amorphous indium zinc oxide with an atomic In:Zn ratio of 1:3, O atom (bonded to 2 In and 2 Zn; 3.36 Å from the defect) at an O vacancy (charge 0; the missing O was bonded to 4 Zn; nearest metals Zn at 1.5 Å, Zn at 1.9 Å, Zn at 2.2 Å, Zn at 2.3 Å and Zn at 3.3 Å) by HSE06 on r2SCAN geometries (remark: such values missed their lab check; a learned potential made the glass; includes a lasting rearrangement of the glass) -> C_Q (e²qQ/h) of ¹⁷O 2.62 MHz
substitutional Ni at a top-layer Al site of the Al-terminated Al3Ta(110) surface by rev-vdW-DF2 -> signed vertical distance of Ni above the clean slab's top atoms -0.24 Å, shift of Ni from its lattice site 0.24 Å, shortest Ni–Al distance 2.36 Å, shortest Ni–Ta distance 2.77 Å, Bader net atomic charge Q(Ni) -1.33 e, max. host atom displacement 0.17 Å